RbAl(SeO₃)(SeO₄) (space group R3̄m); hybrid DFT (HSE06); theoretical least direct gap 4.83 eV; theoretical band gap with spin-orbit coupling 4.78 eV
Rb3Li2VF9 (space group C2/m); hybrid DFT (HSE06); theoretical least direct gap 3.35 eV
CaBi₂O₄ (space group C2/m); hybrid DFT (HSE06); theoretical least direct gap 3.16 eV; theoretical band gap with spin-orbit coupling 2.85 eV; theoretical least direct gap with spin-orbit coupling 3.09 eV
Li₃TlTh₂Te₆ (space group C2/m); r²SCAN+rVV10; theoretical least direct gap 0.94 eV; theoretical band gap with spin-orbit coupling 0.41 eV
tetragonal terbium pyrogermanate; hybrid DFT (HSE06) (remark: 4f levels left out); theoretical least direct gap 5.75 eV
C₆H₁₄ClNO₅ (space group P2₁); hybrid DFT (HSE06); theoretical least direct gap 7.43 eV; theoretical band gap with spin-orbit coupling 7.40 eV
CaNbSbO6 (space group P-31c); hybrid DFT (HSE06); theoretical least direct gap 4.49 eV; theoretical band gap with spin-orbit coupling 4.42 eV; theoretical least direct gap with spin-orbit coupling 4.48 eV
Sb2OF8 (space group C2/m); r²SCAN+rVV10; theoretical least direct gap 3.09 eV; theoretical band gap with spin-orbit coupling 3.09 eV
AgCuP2S6 (space group C2/c); DFT (r2SCAN); theoretical least direct gap 1.91 eV
K₂CdVCl₆ (space group Fm3̄m); r²SCAN+U+rVV10; theoretical least direct gap 2.04 eV
KFeCl3 (space group Pnma); hybrid DFT (HSE06); theoretical least direct gap 3.96 eV
C₅H₅AgClN₃O₃ (space group P2₁2₁2); r²SCAN+rVV10; theoretical least direct gap 2.74 eV